Calculated properties

DFT-HSE06 gives orthorhombic AlAu3Zn2 (space group #65) (at 2.5 GPa) a calculated band gap of 0.00 eV.